Simulation summary

- SrCaPd₂Zn [No. 44]: DFT (PBEsol) E_f -0.61 eV atom⁻¹
- ordered InP₀.₂As₀.₄Sb₀.₄ [No. 44]: HSE06 hybrid DFT E_f -0.28 eV atom⁻¹
- Re₃S₃Se₂Te [No. 156]: r2SCAN+D3(BJ) (remark: doubtful) E_f -0.21 eV atom⁻¹
- Fe2SnGe [Fm-3m]: HSE06 hybrid DFT (remark: doubtful: it includes the strain energy of another functional's geometry) E_f 0.85 eV atom⁻¹